Ti2Rh3 (Immm) | DFT-PBEsol | ΔH_f -0.68 eV atom⁻¹
half-Heusler RhUSb | DFT-PBEsol | ΔH_f -0.39 eV atom⁻¹
CeAsSb (No. 129) | DFT-PBEsol | ΔH_f -0.94 eV atom⁻¹
SnMg₂GeP₄ (No. 82) | DFT-PBEsol | ΔH_f -0.29 eV atom⁻¹
Sn₄Cu₄La₃ (No. 217) | WC (remark: doubtful: it includes the strain energy of another functional's geometry) | ΔH_f -0.37 eV atom⁻¹
CuW₅ (No. 12) | SOGGA11 (remark: doubtful: it includes the strain energy of another functional's geometry) | ΔH_f 0.37 eV atom⁻¹
CrNb₄CN₄ (No. 107) | DFT-PBEsol | ΔH_f -0.97 eV atom⁻¹
Mo2SSe3 (P21/m) | DFT (LDA) (remark: doubtful: it includes the strain energy of another functional's geometry) | ΔH_f -0.82 eV atom⁻¹
HfCe₂N₂S₂ (No. 139) | DFT (r2SCAN) (remark: doubtful: it includes the strain energy of another functional's geometry) | ΔH_f -2.10 eV atom⁻¹
SnZn₂SiO₆ (No. 146) | DFT (r2SCAN) | ΔH_f -2.02 eV atom⁻¹
Sn₃Fe₂V (No. 65) | TM (remark: doubtful: it includes the strain energy of another functional's geometry) | ΔH_f -0.07 eV atom⁻¹
CoUBa₂S₆ (No. 225) | DFT-PBEsol | ΔH_f -1.45 eV atom⁻¹
Au₄PdY (No. 160) | SG4 | ΔH_f -0.53 eV atom⁻¹
Nb2VSe4Te2 (P3m1) | hybrid DFT (HSE06) (remark: doubtful: it includes the strain energy of another functional's geometry) | ΔH_f -0.83 eV atom⁻¹
Co₄IrZr (No. 216) | OFR2 (remark: doubtful: it includes the strain energy of another functional's geometry) | ΔH_f -0.27 eV atom⁻¹
Al₄CuAg₃Te₈ (No. 81) | DFT (r2SCAN) | ΔH_f -0.43 eV atom⁻¹
MgAl2Ga (I-4m2) | DFT (LDA) | ΔH_f 0.03 eV atom⁻¹
Mo₂HfC₂ (No. 166) | RPA@r2SCAN (remark: doubtful: it includes the strain energy of another functional's geometry) | ΔH_f -0.43 eV atom⁻¹
CuNpSe₂ (No. 14) | PET-OMat-S (machine-learned potential) | ΔH_f -0.79 eV atom⁻¹
Sn₂RbCsO₃ (No. 166) | r2SCAN-L | ΔH_f -1.56 eV atom⁻¹
Co₁₂Mo₂WAl (No. 187) | DFT (r2SCAN) (remark: doubtful: it includes the strain energy of another functional's geometry) | ΔH_f 0.11 eV atom⁻¹
Ni₂Nb (No. 227) | DFT-PBEsol | ΔH_f -0.21 eV atom⁻¹
Ga₄InNaSe₈ (No. 111) | BLYP | ΔH_f -0.72 eV atom⁻¹
WSn₂HfSe₈ (No. 156) | r2SCAN+rVV10 | ΔH_f -0.63 eV atom⁻¹